Simulation summary

formula, space group, case, functional, remark, result
Ta4N3, "I4/mmm, #139", "diffusion of interstitial Pt, rock-salt (B1) derivative with ordered vacancies", r2SCAN, not checked against measurements; the ideal crystal is unstable in this method; a lower path may be missing, migration barrier within the (001) plane 3.87 eV; upper limit on the migration energy for diffusion in all three dimensions 4.33 eV; highest saddle-point energy along the Pt diffusion path relative to bulk Pt 8.51 eV
wurtzite GaN, "P6_3mc, #186", "Ca_Ga–Sn_Ga center, charge +1, spin 1/2, about C1 symmetry, nucleus: N with 4 Ga at 1.92 to 1.96 Å, 2.87 Å from the atom with the most spin", HSE06, -, isotropic part of the nitrogen-14 hyperfine tensor 4.04 MHz; ¹⁴N anisotropic hyperfine constant b (A∥ = a + 2b) 3.44 MHz; ¹⁴N NQCC 0.24 MHz; asymmetry parameter of the electric-field-gradient (EFG) tensor 0.50; net unpaired spin inside the atomic Voronoi polyhedron 0.061 electrons; s-orbital spin population in the atom's PAW sphere 0.002 electrons
reconstructed amorphous Al2O3 with F, -, "one impact of a neutral 50 eV Ar atom, incidence along the surface normal, impact parameter 0.41 Å with respect to Al at 1.6 Å depth and 1.94 Å with respect to O at 0.8 Å depth, surface temperature 0 K, depth counted downward from the top host atom", r2SCAN molecular dynamics, "one trajectory, not a mean; a learned potential made the glass", slab KE at t = 355 fs 10.46 eV; slab KE at t = 521.1 fs 6.74 eV
"hydroxylated α-cristobalite SiO2(101) (single silanols, 4.9 OH/nm²)", -, "band of the Si-O stretch of OH bonded to Ru and Si (one mode per cell) at the reacting site after the step O-H* + Ru(EtCp)(dmpd) → O-Ru(dmpd)* + EtCpH (dmpd = 2,4-dimethylpentadienyl), slab model with a cell area of 1.6 nm²", r2SCAN+rVV10, the product may have lower forms, mean bond length ⟨r⟩ of the stretching bonds 1.654 Å; axial component of the bond's Cartesian interatomic force constant 22.0 eV/Å²; relative contribution of the named vibration to the band 79 %
gas-phase reaction WCl5 + Si(OH)(NH2)3 → W(OSi(NH2)3)Cl4 + HCl, -, second reactant: a molecular model of a silanol on nitride; surface modeled: silicon nitride, ωB97X-D3(BJ), "the new group bends back onto the metal, which a surface may not allow", entropy of reaction at 298 K and 1 bar -48.3 J/(mol K); vibrational zero-point term in ΔrH -4.0 kJ mol⁻¹
"Si DB (back bonds: 2 Ge, 1 O) near the HfO2/SiO2/Si0.75Ge0.25(001) interface (Si0.75Ge0.25 pseudomorphic to Si)", -, "0.4 Å into the Si0.75Ge0.25 from interface 4, the lower (001) face of Si0.75Ge0.25 against SiO2, total charge 0, reaction: Si-H + HCl → Si-Cl + H2", HISS, one path at one site in one model; not checked against measurements, E(separated products) − E(separated reactants) -0.72 eV
pristine Cu(100) slab, -, "band of the rock of CH3 bonded to N (the 3rd highest in wavenumber of 4 such; one mode per cell) at the reacting site after the step SiMe3(NMe2) → SiMe3* + NMe2*, slab model with a cell area of 1.0 nm²", PBEsol, not checked against measurements; the product may have lower forms, per-cell infrared absorption intensity for light polarized normal to the surface 0.0 km/mol
CH2CHC adsorbed on Al/Cu-terminated θ-CuAl2(101), -, -, RPBE//rev-vdW-DF2, the same calculation in rev-vdW-DF2 missed its lab check, reaction energy of formation from gaseous CH4 and gaseous H2 4.64 eV
Si2Cl6 adsorbate on the clean (111) surface of aluminum, -, molecularly adsorbed at 0.91 per nm², rev-vdW-DF2, "partly dissociated, with a bond stretched by over 18%; at best metastable, as a reacted form is lower in r2SCAN+rVV10", shortest adsorbate–surface Cl–Al distance 2.33 Å
GaSb, "F-43m, #216", fully relaxed (110)[1-10] shear deformation, r2SCAN, -, relative volume change at 1.4% shear strain 0.0 %; relative volume change at 3.5% shear strain 0.0 %; relative volume change at 7% shear strain -0.1 %; relative volume change at 10.5% shear strain -0.2 %; relative volume change at 14% shear strain -0.3 %; relative volume change at 17.5% shear strain -0.5 %
gaseous BiF5, -, name: bismuth pentafluoride, binary-encounter-Bethe (BEB) theory on G0W0 levels//ωB97X-D3(BJ), not checked against measurements, "k_ion (Maxwellian electrons, kBT = 2 eV) 1.8e-17 m³/s; k_ion (Maxwellian electrons, kBT = 3 eV) 3.5e-16 m³/s; k_ion (Maxwellian electrons, kBT = 5 eV) 4.4e-15 m³/s; k_ion (Maxwellian electrons, kBT = 10 eV) 3.7e-14 m³/s"
pristine Mo(110) slab, -, "band of the torsion of CH3 bonded to three Mo (mixed with the rock of CH3 bonded to three Mo; one mode per cell) at the reacting site after the step AlMe2(OiPr) → AlMe(OiPr)* + Me*, slab model with a cell area of 1.1 nm²", rev-vdW-DF2, such values missed their lab check in r2SCAN+rVV10; the product may have lower forms, harmonic frequency 440 cm^-1
clean Ir(100) surface after uptake of 10.2 N atoms/nm², -, "removal of one surface atom as Ir(g), in-plane supercell area: 1.18 nm2", RPBE//r2SCAN+rVV10, "not checked against measurements; a rebuilt layer, which a real surface needn't reach; an upper bound", "ΔE_rem (minimum over sites found, any ligands supplied by the surface) 7.25 eV"
t-ZrO2:La (P42/nmc) with 6.25% La on the cation sublattice and 1.56% charge-compensating V_O on the O sublattice, -, "Zr30La2O63 SQS supercell, one configuration, matched to the polar phase's (111) plane at +2% biaxial strain, own lowest-energy orientation", r2SCAN, "the same calculation in r2SCAN+rVV10 missed its lab check; the tetragonal cell is distorted, and is tetragonal only on average", relative energy with respect to the ferroelectric Pca2_1 film -4.2 meV per formula unit
a-In–Ga–Zn–O with cation ratio In:Ga:Zn = 3:2:1, -, "O atom (bonded to 2 In and 2 Ga; 3.09 Å from the defect) at an O vacancy (charge +2; the missing O was bonded to 1 In, 1 Ga and 1 Zn; nearest metals Ga at 2.1 Å, Zn at 2.1 Å, In at 2.2 Å, Ga at 3.1 Å and Ga at 3.3 Å)", HSE06 on r2SCAN geometries, such values missed their lab check; a learned potential made the glass, ¹⁷O quadrupolar coupling constant C_Q 2.49 MHz
Si diffusion along the coincidence interface of Rh(111) with O-terminated α-quartz SiO2(0001), -, "lattices matched 13:4 by surface cells, in-plane rotation 13.9°, SiO2 lattice strained to fit by -1.5% and -1.5%", PBEsol, the same calculation in r2SCAN missed its lab check; an idealized interface, migration barrier of the Si_Rh–V_Rh complex in the [-101] direction 1.45 eV; migration barrier of the Si_Rh–V_Rh complex in the [1-21] direction 1.45 eV
a-In–Ga–Zn–O with cation ratio In:Ga:Zn = 3:1:1, -, "O atom (bonded to 2 In and 2 Zn; 2.36 Å from the defect) at an O vacancy holding one H (charge -1; as H on metal; the missing O was bonded to 2 In and 2 Zn; nearest metals Zn at 1.7 Å, In at 1.9 Å, Zn at 2.2 Å, In at 2.4 Å and Zn at 3.3 Å)", HSE06 on r2SCAN geometries, "such values missed their lab check; a learned potential made the glass; it may ionize in a larger cell; metals trap two of the electrons, and in HSE06 such forms are almost never as stable as charge +1", ¹⁷O quadrupolar coupling constant C_Q 1.61 MHz
Rh(Me-amd)(CO)2 adsorbed on Rh(111) precovered with 5.1 C2H5 per nm², -, "1.57 nm² cell, Me-amd: N,N'-dimethylacetamidinate", rev-vdW-DF2, a ligand is bound by another atom than usual, "shortest Rh_ads–Rh_surf distance 2.71 Å; shortest C-Rh distance (adsorbate C, surface Rh) 1.92 Å; maximum Rh-N bond length within the adsorbate 2.07 Å; maximum C-N bond length within the adsorbate 1.45 Å; maximum Rh-C bond length within the adsorbate 2.47 Å; length of the C–C bond in the adsorbed state 1.50 Å"
beta-Ga2O3, C2/m, "F on O's site next to Fe on Ga's site, in its lowest form at each charge", DD-r2SCAN, the supercell may bias an open shell's anisotropy; not checked against measurements, "lowest eigenvalue of the elastic dipole tensor in charge state 0 (positive for lattice expansion) 5.3 eV; intermediate principal elastic dipole component, charge 0 (sign convention: positive = expansive) 6.4 eV; largest principal value of the elastic dipole tensor in charge state 0 (positive for lattice expansion) 9.1 eV"
AlHBr2* → AlHBr* + Br* on the Al-terminated D0₂₃ ZrAl3(110) surface, -, -, optB88-vdW//rev-vdW-DF2, the same calculation in rev-vdW-DF2 missed its lab check, "ETS − EIS, with the adsorbed reactant as initial state 0.23 eV; ETS − E(gas-phase reactant) -2.05 eV"
gaseous SeBr2, -, name: selenium dibromide, binary-encounter-Bethe (BEB) theory on G0W0 levels//ωB97X-D3(BJ), not checked against measurements, total electron ionization cross section at 70 eV 12.9 Å²; total electron ionization cross section at 100 eV 11.9 Å²; total electron ionization cross section at 200 eV 8.76 Å²; total electron ionization cross section at 500 eV 4.84 Å²; total electron ionization cross section at 1000 eV 2.86 Å²
bare monoclinic HfO2(001), -, "N atom (bonded to N) of intact adsorbed N2, coverage 0.95 per nm²", r2SCAN ΔSCF on r2SCAN+rVV10 geometries, "not checked against measurements; the surface is metastable, as it has a lower form", initial-state component of the N 1s binding-energy shift with respect to N bonded to one other N in the free N2 molecule 1.40 eV
atomic H adsorbed on Ru(10-15) precovered with 2.4 ethylbenzene per nm², -, "1.69 nm² cell, PhEt: ethylbenzene", RPBE//rev-vdW-DF2, the same calculation in rev-vdW-DF2 missed its lab check on clean surfaces, energy of formation from H2(g) -0.69 eV
a-In–Ga–Zn–O with cation ratio In:Ga:Zn = 1:2:1, -, "Zn atom (bonded to 5 O at 1.99 to 2.14 Å), no defects, quench #5", r2SCAN with semicore states, such values missed their lab check; a learned potential made the glass, ⁶⁷Zn NQCC (C_Q) 19.4 MHz